Simulation summary

SnSi3Ge4 [Cm], neutral Ge vacancy (site 8 of 8), 48-atom cell / vdW-DF-cx / calculated E_LUMO − E_HOMO: 0.000 eV
bismuth tellurochloride [No. 186], neutral missing chlorine atom, under +1.6% of biaxial strain in the (0001) plane (on the ordered crystal's own axes), 24-atom cell / HSE06 hybrid DFT / calculated E_LUMO − E_HOMO: 0.000 eV
silicon carbide [No. 12], silicon-site phosphorus (3-fold site), 1 in 36 / DFT (PBEsol) / calculated E_LUMO − E_HOMO: 0.000 eV
GaAgNBr [No. 160], gallium-site silicon, 1 in 7 / PBE+D3(BJ) / calculated E_LUMO − E_HOMO: 0.000 eV
Ga3As2Bi [No. 8] / DFT (PBE) / calculated E_LUMO − E_HOMO: 0.000 eV
Al3GaIn3As7 [No. 8], arsenic-site sulfur (site 3 of 7), 1 in 21 / DFT (PBEsol) / calculated E_LUMO − E_HOMO: 0.000 eV
Al3Ga2Sb5 [No. 8], neutral missing antimony atom (site 4 of 5), 30-atom cell / PBE+D3(BJ) / calculated E_LUMO − E_HOMO: 0.000 eV
GaIn2AsSb2 [No. 6], neutral gallium-on-arsenic antisite (next to 4 In), 24-atom cell / DFT (PBEsol) / calculated E_LUMO − E_HOMO: 0.000 eV
Mo2S3Se [No. 44], molybdenum-site iron (next to 2 S and 4 Se), 1 in 8 / r²SCAN+D3(BJ) / calculated E_LUMO − E_HOMO: 0.000 eV
Al2B3N4P [No. 8], neutral missing nitrogen atom (next to 2 B), 30-atom cell / HSE06 hybrid DFT / calculated E_LUMO − E_HOMO: 0.000 eV
Zn3Hg3Se5Te [No. 156], selenium-site bismuth (site 5 of 5), 20% Bi / DFT-LDA / calculated E_LUMO − E_HOMO: 0.000 eV
AlGa5Sb6 [No. 156], antimony-site tin (site 6 of 6), 1 in 18 / DFT (PBEsol) / calculated E_LUMO − E_HOMO: 0.000 eV
SiGe [Cm], B substituting for Si (site 2 of 6), 1 in 18 / GFN1-xTB (tight binding) / calculated E_LUMO − E_HOMO: 0.000 eV
SnTiSe4 [No. 156], neutral missing selenium atom (site 2 of 4), 24-atom cell / DFT-LDA / calculated E_LUMO − E_HOMO: 0.000 eV
K2BiNbO6 [Fm-3m], Zr substituting for Bi, 1 in 4 / RPBE / calculated E_LUMO − E_HOMO: 0.000 eV
Sb4Se3Te3, selenium-site bismuth (site 3 of 3) in a sheet, 1 in 6 / HSEsol / calculated E_LUMO − E_HOMO: 0.000 eV